Calculated properties

Within B3LYP-D4/C-PCM with no outer waters, the [Co(C3H4N2)(OH)(H2O)4]²⁺ complex in water (octahedral, singlet, ligand bound by 1 ring N, protonated at ring N; ligand, in any protonation state: imidazole) is found to have a bond length from Co to the ligand's ring N of 1.898 Å, a bond length from Co to hydroxide of 1.836 Å, a shortest bond length from Co to water of 1.932 Å and a longest bond length from Co to water of 1.989 Å.